DFT results

r²SCAN+rVV10 shifted to the HSE06 gap gives ordered SrTe0.5Se2.5 (P21212, no. 18) a refractive index extrapolated to infinite wavelength of 3.74, a high-frequency dielectric constant of 14.0, a real refractive index (589 nm) of 4.07, an optical birefringence (λ → ∞) of 0.620, a birefringence Δn at 589 nm of 1.104 and a direct absorption onset at α = 1 μm⁻¹ of 0.78 eV. r²SCAN+rVV10 shifted to the HSE06 gap gives SbP5 (Cm, no. 8) a refractive index extrapolated to infinite wavelength of 3.46, a high-frequency dielectric constant of 12.0, a real refractive index (589 nm) of 3.67, an optical birefringence (λ → ∞) of 0.318, a birefringence Δn at 589 nm of 0.945 and a direct absorption onset at α = 1 μm⁻¹ of 1.35 eV. r²SCAN shifted to the HSE06 gap gives Ba3Ca(CN2)N2 (Pnma, no. 62) a refractive index extrapolated to infinite wavelength of 2.25, a high-frequency dielectric constant of 5.07, a real refractive index (589 nm) of 2.45, an optical birefringence (λ → ∞) of 0.152, a birefringence Δn at 589 nm of 0.147 and a direct absorption onset at α = 1 μm⁻¹ of 2.45 eV. r²SCAN shifted to the HSE06 gap + SOC predicts that CsRbKBi (F-43m) has a refractive index extrapolated to infinite wavelength of 2.88, a high-frequency dielectric constant of 8.32, a real refractive index (589 nm) of 3.34, a direct absorption onset at α = 1 μm⁻¹ of 0.73 eV, a calculated absorption onset relative to the band gap of 0.09 eV and a direct absorption onset at α = 10 μm⁻¹ of 1.55 eV. r²SCAN+rVV10 shifted to the HSE06 gap gives Ba2OSe (I-42d, no. 122) a refractive index extrapolated to infinite wavelength of 2.13, a high-frequency dielectric constant of 4.53, a real refractive index (589 nm) of 2.23, an optical birefringence (λ → ∞) of 0.094, a birefringence Δn at 589 nm of 0.108 and an Abbe no. of 15. r²SCAN+rVV10 shifted to the HSE06 gap predicts that NH4AuWSe4 (I-4) has a refractive index extrapolated to infinite wavelength of 2.77, a high-frequency dielectric constant of 7.66, a real refractive index (589 nm) of 4.37, an optical birefringence (λ → ∞) of 0.128, a birefringence Δn at 589 nm of 0.126 and a direct absorption onset at α = 1 μm⁻¹ of 2.09 eV. r²SCAN+rVV10 shifted to the HSE06 gap predicts that Sr2ZnSbAs (Cmc21, no. 36) has a refractive index extrapolated to infinite wavelength of 2.99, a high-frequency dielectric constant of 8.96, a real refractive index (589 nm) of 3.86, an optical birefringence (λ → ∞) of 0.236, a birefringence Δn at 589 nm of 0.521 and a direct absorption onset at α = 1 μm⁻¹ of 1.83 eV. r²SCAN shifted to the HSE06 gap predicts that Ag3Mg2F7 (I4/mmm, no. 139) has a refractive index extrapolated to infinite wavelength of 1.61, a high-frequency dielectric constant of 2.58, a real refractive index (589 nm) of 1.62, an optical birefringence (λ → ∞) of 0.015, a birefringence Δn at 589 nm of 0.018 and an Abbe no. of 49. r²SCAN+rVV10 shifted to the HSE06 gap gives MgCdMnTe3 (P3m1, no. 156) a refractive index extrapolated to infinite wavelength of 2.48, a high-frequency dielectric constant of 6.17, a real refractive index (589 nm) of 2.72, an optical birefringence (λ → ∞) of 0.016, a birefringence Δn at 589 nm of 0.040 and a direct absorption onset at α = 1 μm⁻¹ of 2.56 eV. r²SCAN shifted to the HSE06 gap predicts that TmAcWO6 (P312, no. 149) has a refractive index extrapolated to infinite wavelength of 2.02, a high-frequency dielectric constant of 4.08, a real refractive index (589 nm) of 2.07, an optical birefringence (λ → ∞) of 0.050, a birefringence Δn at 589 nm of 0.053 and an Abbe no. of 28. r²SCAN+U shifted to the HSE06 gap predicts that Tl2Mn(H2P2O7)2·2H2O (P-1) has a refractive index extrapolated to infinite wavelength of 1.63, a high-frequency dielectric constant of 2.65, a real refractive index (589 nm) of 1.64, an optical birefringence (λ → ∞) of 0.034, a birefringence Δn at 589 nm of 0.035 and an Abbe no. of 52. r²SCAN+rVV10 shifted to the HSE06 gap predicts that LiPb2SbTe4 (P2/m) has a refractive index extrapolated to infinite wavelength of 5.84, a high-frequency dielectric constant of 34.1, a real refractive index (589 nm) of 3.63, an optical birefringence (λ → ∞) of 0.284, a birefringence Δn at 589 nm of 0.142 and a direct absorption onset at α = 1 μm⁻¹ of 0.48 eV.